Computed values

According to vdW-DF2, the (100) facet of MnYSiN [No. 129] (5.4 Å film) (remark: doubtful) has a workfunction of 4.08 eV.
At the DFT (LDA) level, the point defect Nb_W (next to 6 Te) in Mo2W2S3Te5 [No. 156] (25% Nb) (remark: doubtful) shows a M_tot per cell of 0.438 Bohr magnetons and a maximum site-projected spin moment of 0.164 Bohr magnetons.
At the PET-OMat-S (machine-learned potential) level, the neutral point defect Co_Hf in GaCo2Hf [No. 225] (32-atom cell, from the pure elements) shows an energy of formation of 2.03 eV.
At the optB86b-vdW level, the (100) surface of CoAlGe [P4/nmm] (7.8 Å film) shows a total magnetic moment per atom of 0.00 μ_B/atom.